formula  symmetry  method  result
AuCaGeLi  F4̄3m  GGA-PBE  average volume per atom 19 A^3/atom
KNaTe₂  P6₃/mmc  r2SCAN+rVV10  density ρ 3.56 g cm⁻³; formation energy ΔE_cp relative to the most competing phases 58 meV/atom; cohesive energy (E_coh) 2.66 eV/atom
Ni2V2O7  P-31m  PBEsol, harmonic  lowest Γ-point optical phonon frequency (PBEsol, negative if imaginary) 171 1/cm; ω_max(Γ) (PBEsol, no NAC) 841 1/cm; lowest phonon frequency at cell-doubling q-points (PBEsol, negative if imaginary) 44 1/cm; largest imaginary phonon frequency from PBEsol (shown as negative, 0 if none) 0 1/cm; upper edge of the PBEsol phonon spectrum 995 1/cm; mean vibrational frequency calculated with the PBEsol functional 390 1/cm
Cs2Os2O9  P1  r²SCAN  magnetic moment 0.0 μB per atom